DFT results

r2SCAN meta-GGA gives SrLa8Zr7N16 in #2 a decomposition energy (negative if stable) of 35 meV/atom and a DOS(E_F) of 0.25 per eV per atom.

r2SCAN meta-GGA gives KCuHfS3 in Cmcm a decomposition energy (negative if stable) of -74 meV/atom.

r2SCAN meta-GGA gives KBF4 in P213 a decomposition energy (negative if stable) of 27 meV/atom.

r2SCAN meta-GGA gives Li3LaPt2In2 in R-3m a decomposition energy (negative if stable) of 44 meV/atom and a DOS(E_F) of 0.53 per eV per atom.

r²SCAN+rVV10 predicts that HgBeTe2 in #122 has a decomposition energy (negative if stable) of 13 meV/atom.

r2SCAN meta-GGA predicts that HgBe7Te8 in #111 has a decomposition energy (negative if stable) of 30 meV/atom.

r2SCAN meta-GGA predicts that Lu17Al15O48 in P-1 has a decomposition energy (negative if stable) of 30 meV/atom.

r2SCAN meta-GGA gives ScAu2 in I4/mmm a decomposition energy (negative if stable) of -94 meV/atom.

r²SCAN+rVV10 gives Na3GeTeSe2 in P21/c a decomposition energy (negative if stable) of 13 meV/atom.

r²SCAN+U predicts that CuCo2O3(OH) in #11 has a decomposition energy (negative if stable) of 18 meV/atom.

r2SCAN meta-GGA gives Zn19Hf3Zr16NbN40 in #8 a decomposition energy (negative if stable) of 38 meV/atom and a DOS(E_F) of 0.14 per eV per atom.

r²SCAN+rVV10 gives CsK2In2AlSe6 in #5 a decomposition energy (negative if stable) of 24 meV/atom.

DFT (PBEsol) predicts that Ni2InSn2Sb in R-3m has a decomposition energy (negative if stable) of 37 meV/atom and a DOS(E_F) of 0.43 per eV per atom.

r2SCAN meta-GGA predicts that Ba15V32O77(AsO3)2(SeO3)15 in #6 has a decomposition energy (negative if stable) of 12 meV/atom.

r2SCAN meta-GGA predicts that Pt7Ag5B2 in #157 (remark: with spin-orbit coupling) has a decomposition energy (negative if stable) of 51 meV/atom.

r2SCAN meta-GGA gives GeWO4 in #14 a decomposition energy (negative if stable) of 72 meV/atom.